{"formula": "monoclinic Ge₃Si₃N₈", "sg": "Pm", "case": "neutral germanium vacancy defect (Vac_Ge) (site 1 of 3), 28-site supercell, all Δμ = 0 relative to the elemental phases", "xc": "PBE+D3(BJ)", "remark": "doubtful: it includes the strain energy of another functional's geometry", "formation energy [eV]": 8.68}
{"formula": "cubic AuLiGa", "sg": "F4̄3m", "xc": "DFT (LDA)", "density of states within about 0.4 eV of the Fermi level [states/eV per atom]": 0.409}
{"formula": "WMoSe2Te2", "sg": "P-6m2", "case": "neutral Se-on-Te antisite, 24-atom cell", "xc": "rev-vdW-DF2", "mean outward shift of the defect site's first shell of neighbours [Å]": -0.040, "largest shift of a host atom [Å]": 0.042}
{"formula": "orthorhombic Ga₂AlPAs₂(010) slab", "sg": "Imm2", "case": "film 18.0 angstroms in thickness", "xc": "HSE06@PBE", "ionization energy [eV]": 5.51}